Calculated properties

| Compound | Functional | Remark | Result |
|---|---|---|---|
| orthorhombic BaCO₃(001)/rhombohedral SbI₃(0001) | r²SCAN+rVV10 | - | work of separation 0.211 J m-2; shortest interatomic distance across the interface 3.11 Å; interfacial dipole -0.230 eV |
| tetragonal Mo₂B(101)/tetragonal Ti₂N(110) | r²SCAN+rVV10 | - | work of separation 4.53 J m-2; shortest interatomic distance across the interface 2.26 Å; work function of Mo₂B minus that of Ti₂N 0.702 eV |
| C14 Laves phase Be₂Cr | PBEsol | - | compression modulus 119 GPa |
| cubic SrZrO₃(100)/rhombohedral NiCl₂(0001) | r²SCAN+rVV10 | - | work of separation 0.385 J m-2; shortest interatomic distance across the interface 2.97 Å; interfacial dipole 0.0286 eV |
| Fe(110) coating on AlF₃(11−20) (rhombohedral trifluoride type) | r²SCAN+rVV10 | this method failed a lab check: a work of adhesion's change between two substrates | work of separation 0.590 J m-2; work of adhesion (limited to the metal's work of cohesion) 0.592 J m-2; wetting angle 142 deg |
| hexagonal AuSn(10-11)/cubic GaN(100) interface | r²SCAN+rVV10 with HSE06 band edges | this method failed a lab check: a barrier's change between two metals on one substrate | Φ_Bn 0.503 eV; Φ_Bp 2.50 eV |
| cubic ZnS(110)/monoclinic Ga₂Se₃(010) | r²SCAN+rVV10 | - | work of separation 1.13 J m-2; shortest interatomic distance across the interface 2.30 Å; interfacial dipole 0.547 eV |
| rhombohedral Ga₃PO₇(11-20)/4H SiC(10-10) | r²SCAN+rVV10 | - | work of separation 2.89 J m-2; shortest interatomic distance across the interface 1.62 Å; interfacial dipole -0.614 eV |
| P42/mnm MgF2(100) on Fm-3m CsF(100) | r²SCAN+rVV10 with HSE06 band edges | - | barrier height for holes going from MgF₂ to CsF -2.26 eV; barrier height for electrons going from CsF to MgF₂ 0.0237 eV |
| hexagonal MoSe₂(0001)/hexagonal InGaO₃(0001) interface | r²SCAN+rVV10 with HSE06 band edges | - | barrier height for holes going from MoSe₂ to InGaO₃ 2.41 eV; barrier height for electrons going from InGaO₃ to MoSe₂ 0.517 eV |
| fcc Pd(110)/cubic CdTe(110) | r²SCAN+rVV10 | - | shortest interatomic distance across the interface 2.60 Å; interfacial dipole 0.635 eV |
| Imma Zn2SnO4(010) [spinel (110)] on P-4m2 AlInAs2(112) [zincblende (110)] | r²SCAN+rVV10 | - | work of separation 2.12 J m-2; shortest interatomic distance across the interface 1.76 Å; interfacial dipole -0.385 eV |